Calculated properties

We ran PBEsol+DMFT on RhMnTiGe [F-43m] (ε_biax = +0.8% in the (001) plane) and found that its largest lasting magnetic moment of any d shell in the paramagnetic regime is 0.104 μ_B and its maximum instantaneous local moment of a d shell is 1.815 μ_B.
We ran PBEsol+DMFT on AlNiRuMn [F-43m] and found that its largest lasting magnetic moment of any d shell in the paramagnetic regime is 3.342 μ_B and its maximum instantaneous local moment of a d shell is 3.553 μ_B.
When La2NiP2 [I4/mmm] is calculated with PBEsol+DMFT, the largest lasting magnetic moment of any d shell in the paramagnetic regime is 0.005 μ_B, the maximum instantaneous local moment of a d shell is 0.578 μ_B and the quasiparticle mass enhancement 1/Z is 1.005.
We ran PBEsol+DMFT on IrRuSrS6 [P312] and found that its largest lasting magnetic moment of any d shell in the paramagnetic regime is 0.084 μ_B, its maximum instantaneous local moment of a d shell is 1.374 μ_B and its quasiparticle mass enhancement 1/Z is 1.037.
We ran PBEsol+DMFT on FePt2Mn [C2/m] and found that its largest lasting magnetic moment of any d shell in the paramagnetic regime is 3.767 μ_B and its maximum instantaneous local moment of a d shell is 3.900 μ_B.
When ZnRuZrHf [I4/mmm] is calculated with PBEsol+DMFT, the largest lasting magnetic moment of any d shell in the paramagnetic regime is 0.088 μ_B, the maximum instantaneous local moment of a d shell is 1.475 μ_B and the quasiparticle mass enhancement 1/Z is 1.050.
We ran PBEsol+DMFT on AlZnFe [Fmm2] and found that its largest lasting magnetic moment of any d shell in the paramagnetic regime is 0.540 μ_B, its maximum instantaneous local moment of a d shell is 1.722 μ_B and its quasiparticle mass enhancement 1/Z is 1.659.
We ran PBEsol+DMFT on CoYSi [P4/nmm] and found that its largest lasting magnetic moment of any d shell in the paramagnetic regime is 0.232 μ_B, its maximum instantaneous local moment of a d shell is 1.393 μ_B and its quasiparticle mass enhancement 1/Z is 1.201.